DFT results

Crystal, Symmetry, Theory, Remark, Spin-wave stiffness [meV Å²], Magnetic exchange stiffness (Aex) [pJ/m]
orthorhombic TaV₃Mn₄, #47, r2SCAN, "may be wrong, to judge by measurements", 8000, 46
cubic Ba₂YRhO₆, #225, r2SCAN, -, 423, 2.3